CSnZr2 MAX phase [P63/mmc] by r2SCAN -> crystal density 7.19 g/cc, energy relative to the most stable decomposition products -17 meV atom⁻¹, cohesive energy (E_coh) 6.44 eV/atom, electronic density of states at the Fermi level N(EF) 0.38 per eV per atom [measured: density = 7.2 g/cm³ (theoretical density from lattice parameters)]
La2ScRu [Pnma] by PBEsol -> crystal density 6.75 g/cc, electronic density of states at the Fermi level N(EF) 0.96 per eV per atom
ScCuBe4 [Cmmm] by r2SCAN -> crystal density 3.65 g/cc, energy relative to the most stable decomposition products -3 meV atom⁻¹, cohesive energy (E_coh) 4.07 eV/atom, electronic density of states at the Fermi level N(EF) 0.34 per eV per atom
wurtzite FLi, spin-unpolarized by r²SCAN+U -> crystal density 2.19 g/cc [measured: FLi (cubic, Fm-3m): density = 2.635 g/cm³ (293 K)]
CoIn5Yb [P4/mmm] by r2SCAN -> crystal density 8.73 g/cc, energy relative to the most stable decomposition products 2 meV atom⁻¹, cohesive energy (E_coh) 2.96 eV/atom, electronic density of states at the Fermi level N(EF) 0.43 per eV per atom
BiI3 [P6322] by r²SCAN+rVV10 -> crystal density 5.88 g/cc, cohesive energy (E_coh) 2.18 eV/atom [measured: BiI3 (R-3): cohesive energy = 1.62 eV per atom (heats of formation); BiI3 (trigonal, D0_5 type, R-3): density = 5.778 g/cm³]
Cu2KO4Y [P4/mmm] by r2SCAN -> crystal density 5.10 g/cc, energy relative to the most stable decomposition products 4 meV atom⁻¹, cohesive energy (E_coh) 4.91 eV/atom
EuTe2 [P4/nmm] by r²SCAN+rVV10 -> crystal density 7.30 g/cc, energy relative to the most stable decomposition products -25 meV atom⁻¹, cohesive energy (E_coh) 3.81 eV/atom, electronic density of states at the Fermi level N(EF) 1.07 per eV per atom